| compound | symmetry | functional | remark | ΔE_mix vs. Pm-3n Mn and Pm-3n Fe [meV atom⁻¹] |
|---|---|---|---|---|
| MnFe3 | Pm-3n | PBEsol | doubtful: the cell and its end members may not have kept one structure | -6.688 |
| Mn5Fe3 | R32 | r2SCAN | doubtful: the cell and its end members may not have kept one structure | -237.2 |